Simulation summary

| Compound | Space group | Case | Functional | Remark | Result |
|---|---|---|---|---|---|
| β-Si3N4 | P63/m | P on Si's site next to interstitial O, net spin 1 μB at charge -2 and 0 μB at charge -3, in a metastable form at charge -3 | DD-r2SCAN | one charge is never the lowest (negative U); one vibration describes it poorly; such values missed their lab check | Huang–Rhys factor for lattice relaxation after the charge-state change -3 → -2, evaluated in charge state -2 59; effective mode energy in charge state -2, one-dimensional -2/-3 configuration coordinate 31 meV; Huang–Rhys factor for lattice relaxation after the charge-state change -2 → -3, evaluated in charge state -3 38; effective mode energy in charge state -3, one-dimensional -2/-3 configuration coordinate 56 meV; luminescence band width at 0 K for capture of a hole by the defect with charge -3 0.56 eV |
| hexagonal GaN | - | As incorporated on the N sublattice next to a N interstitial, net spin 0 μB at charge +3 and 1 μB at charge +2 | DFT (r2SCAN) | it has rearranged away from the named sites; one charge is never the lowest (negative U); one vibration describes it poorly; such values missed their lab check | Huang–Rhys factor for lattice relaxation after the charge-state change +2 → +3, evaluated in charge state +3 50; effective mode energy in charge state +3, one-dimensional +3/+2 configuration coordinate 24 meV; effective mode energy in charge state +2, one-dimensional +3/+2 configuration coordinate 16 meV |
| m-HfO2 | - | Fe interstitial defect, net spin 3 μB at charge +1 and 2 μB at charge 0 | hybrid DFT (HSE06) | a lower electronic state was found; one vibration describes it poorly; such values missed their lab check | Huang–Rhys factor for lattice relaxation after the charge-state change 0 → +1, evaluated in charge state +1 61; effective mode energy in charge state +1, one-dimensional +1/0 configuration coordinate 15 meV; Huang–Rhys factor for lattice relaxation after the charge-state change +1 → 0, evaluated in charge state 0 55; effective mode energy in charge state 0, one-dimensional +1/0 configuration coordinate 17 meV |
| HfZrO4 | Pc | N on O's site, on the O site with 2 Hf + 1 Zr neighbours at a mean 2.11 Å, net spin 0 μB at charge +1 and 1 μB at charge 0 | DFT (r2SCAN) | a lower electronic state was found; one charge is never the lowest (negative U); one vibration describes it poorly; from an extrapolated curve; such values missed their lab check | Huang–Rhys factor for lattice relaxation after the charge-state change +1 → 0, evaluated in charge state 0 110 |
| 4H-SiC | - | Al incorporated on the C sublattice, on the quasi-cubic site of C, net spin 1 μB at charge +4 and 2 μB at charge +3 | hybrid DFT (HSE06) | it has rearranged away from the named sites; the spin is unsure; one vibration describes it poorly; such values missed their lab check | Huang–Rhys factor for lattice relaxation after the charge-state change +3 → +4, evaluated in charge state +4 23; effective mode energy in charge state +4, one-dimensional +4/+3 configuration coordinate 32 meV; Huang–Rhys factor for lattice relaxation after the charge-state change +4 → +3, evaluated in charge state +3 31; effective mode energy in charge state +3, one-dimensional +4/+3 configuration coordinate 32 meV; photoluminescence linewidth at 0 K for recombination of a conduction-band electron with the defect in charge state +4 0.26 eV |
| alpha-quartz SiO2 | P3221 | Sn on Si's site next to a vacancy of Si, net spin 0 μB at charge -2 and 1 μB at charge -3 | DFT (r2SCAN) | the same atoms are lower as another defect; a lower electronic state was found; it has rearranged away from the named sites; one charge is never the lowest (negative U); an unsure charge correction; one vibration describes it poorly; from an extrapolated curve; such values missed their lab check | Huang–Rhys factor for lattice relaxation after the charge-state change -2 → -3, evaluated in charge state -3 46 |
| zinc-blende ZnS | - | P incorporated on the S sublattice, net spin 0 μB at charge +3 and 1 μB at charge +2 | DFT (r2SCAN) | it has rearranged away from the named sites; one charge is never the lowest (negative U); one vibration describes it poorly; one charge would lose its carrier to a band; from an extrapolated curve; such values missed their lab check | Huang–Rhys factor for lattice relaxation after the charge-state change +2 → +3, evaluated in charge state +3 42 |
| wurtzite AlN | - | Sb incorporated on the N sublattice, net spin 1 μB at charge +5 and 0 μB at charge +4, in a metastable form at charge +4 | DD-r2SCAN | one charge is never the lowest (negative U); the spin is unsure; an unsure charge correction; one vibration describes it poorly; such values missed their lab check | Huang–Rhys factor for lattice relaxation after the charge-state change +4 → +5, evaluated in charge state +5 50; effective mode energy in charge state +5, one-dimensional +5/+4 configuration coordinate 22 meV; Huang–Rhys factor for lattice relaxation after the charge-state change +5 → +4, evaluated in charge state +4 66; effective mode energy in charge state +4, one-dimensional +5/+4 configuration coordinate 17 meV; photoluminescence linewidth at 0 K for recombination of a conduction-band electron with the defect in charge state +5 0.41 eV |